DFT results

## Hdmap adsorbed on Cu(111), Hdmap: 1-dimethylamino-2-propanol
r2SCAN+rVV10//rev-vdW-DF2 results
remark: the same calculation in rev-vdW-DF2 missed its lab check
binding energy to the surface (negative if bound): -1.07 eV
formation energy (gas-phase reference states: CH4, H2O, NH3, H2): 4.01 eV

## gas-phase reaction Zr(tBu)(OMe)3 → ZrH(OMe)3 + Me2C=CH2
transition-state theory on ωB97M-V//PBE0-D3(BJ) results
remark: not checked against measurements
lg(k∞/s⁻¹) at T = 200 °C: -2.3
lg(k∞/s⁻¹) at T = 300 °C: 0.4
lg(k∞/s⁻¹) at T = 400 °C: 2.3

## Si–Si bond rupture in aqueous medium with NH2O⁻ as the etching species (silicon represented by the cluster Si(SiH3)2(OH)–SiH3), 3 further explicit waters, etchant at 1 mol/L, associative path
r2SCAN-D4/SMD//B3LYP-D4 results
remark: this method missed its lab check; the change with temperature is unreliable
log10 of the reaction rate per bond in 1/s from the Eyring equation at 80 °C with 1 M etchant: 5.2

## gas-phase dissociation SH(NEt2)⁻ (in loosely held pieces) → S(NEt2) + H⁻
ωB97M-V//ωB97X-D3(BJ) results
remark: not checked against measurements
dissociation energy (T = 0 K): 2.33 eV

## Cl_O defect in a-In-Zn-O (In/Zn = 2/1), at an O site originally bonded to In at 2.10 Å, In at 2.18 Å, In at 2.26 Å, In at 2.26 Å
HSE06 (relaxed in HSE06) results
remark: a learned potential made the glass; not checked against measurements; one site in one model
incorporation energy of ½Cl2 into the O vacancy (initial charge 0, final charge +1, Fermi energy at the CBM, negative if exothermic): -2.40 eV
incorporation energy of ½Cl2 into the O vacancy (initial charge +2, final charge +1, Fermi energy at the CBM, negative if exothermic): -1.70 eV

## Gd-doped polar orthorhombic ZrO2 (Pca2₁) with Gd on 6.25% of cation sites and charge-compensating vacancies on 1.56% of O sites, (111) film at 0% biaxial strain, one quasi-random Zr30Gd2O63 cell, single domain, axis 1 the long one and 3 along the polarization as counted from fluorite
LDA results
remark: not checked against measurements
elastic stiffness constant C11: 360 GPa
elastic stiffness constant C22: 388 GPa
elastic stiffness constant C33: 390 GPa
elastic stiffness constant C23: 142 GPa
elastic stiffness constant C13: 131 GPa
elastic stiffness constant C12: 163 GPa

## elemental silicon, W substitutional, net spin 2 μB at charge 0 and 1 μB at charge -1
HISS + one-dimensional multiphonon theory with HSE06 coupling results
remark: such values missed their lab check badly, and real capture can be far faster
σn(T = 300 K) for direct multiphonon capture of an electron at a defect of charge 0: 6.7e-16 cm²

## scandium trialuminide in Pm-3m, no. 221, O bound to the Al vacancy
r2SCAN+rVV10 on rescaled r2SCAN geometries results
remark: not checked against measurements
common logarithm of the vacancy content per matrix atom that puts half of the O in O–vacancy complexes at 100 °C: -6.0
common logarithm of the vacancy content per matrix atom that puts half of the O in O–vacancy complexes at 400 °C: -3.6
common logarithm of the vacancy content per matrix atom that puts half of the O in O–vacancy complexes at 800 °C: -2.5

## reduced-density amorphous InGaZnO4 (ρ = 4.75 g cm⁻³), In atom (bonded to 6 O; 3.48 Å from the defect) at an O vacancy (charge +2; the missing O was bonded to 1 In, 1 Ga and 1 Zn; nearest metals Ga at 2.1 Å, In at 2.5 Å, Zn at 2.5 Å, In at 3.3 Å and Ga at 3.4 Å)
r²SCAN results
remark: not checked against measurements; a learned potential made the glass; without the cell's charged background, about 0.2 eV higher per unit of positive charge; with the core hole its sign may differ
In 1s binding energy shift in the initial-state approximation, relative to the In mean in the pristine film: -0.10 eV
initial-state In 1s core-level binding energy shift relative to the same atom in the defect-free structure: 0.11 eV

## gas-phase dissociative electron attachment e⁻ + Hacnac → acnac + H⁻, parent molecule: 4-methylamino-3-penten-2-one, acnac: the neutral radical of the 4-methylamino-3-penten-2-onato ligand
PBE0-D3(BJ)//ωB97X-D3(BJ) results
remark: not checked against measurements
0 K thermochemical threshold energy: 3.42 eV

## gas-phase reaction SiMe3(vinyl) → SiMe3 + vinyl
ωB97M(2)//PBE0-D3(BJ) results
remark: not checked against measurements
BDE_298: 426.2 kJ mol⁻¹

## gaseous Ta(NtBu)F3, name: (tert-butylimido)trifluorotantalum
ωB97X-D3(BJ) results
Hirshfeld charge q(Ta): 0.91 e
Hirshfeld (stockholder) charge of the t-BuN moiety: -0.21 e
Hirshfeld partial charge on each fluorine atom: -0.23 e

## non-crystalline Ga-Zn oxide of metal composition Ga:Zn = 1:5, O atom (bonded to 1 Ga and 3 Zn; 3.00 Å from the defect) at interstitial H (charge -1; as H on metal; nearest metals Zn at 1.6 Å, Zn at 1.8 Å, Zn at 1.9 Å, Zn at 3.3 Å and Zn at 3.4 Å)
r²SCAN results
remark: such values missed their lab check; a learned potential made the glass; usually not the lowest form at this charge
¹⁷O QCC (C_Q): -2.84 MHz
asymmetry parameter η of the electric field gradient tensor: 0.28

## uncovered MgO (100) crystal face, etch step CF3I(g) → CF3 (on 2 Mg and 1 O) + I (on 2 Mg) (CF3I breaking its C-I bond), 1.41 nm² cell
rev-vdW-DF2//r2SCAN+rVV10 results
remark: not checked against measurements; a lower path may exist
energy barrier from the adsorbed reactants to the transition state: 2.02 eV
energy of the transition state with respect to the infinitely separated reactants: 1.68 eV
reverse barrier height: 2.95 eV
Ea,overall (largest value of later-state energy minus earlier-state energy): 2.02 eV

## SrZn5 in Pnma, no. 62, r2SCAN structure, axes b < c < a
r2SCAN + Boltzmann transport with a constant mean free path results
remark: this method missed its lab check
effective carrier density derived from the magnitude of the averaged Hall coefficient at 295 K: 1.74 ×10²² cm⁻³
Hall mobility at 295 K divided by the mean free path in nm: 1.82 cm² V⁻¹ s⁻¹

## bilayer of α-In2Se3-type Ga2Se3 (fourfold side down) sliding from AbBcA BaAcB to AbBcA CbBaC stacking, sites lettered from the bottom, anions in capitals
r2SCAN+rVV10 results
a (fixed at the monolayer value): 3.776 Å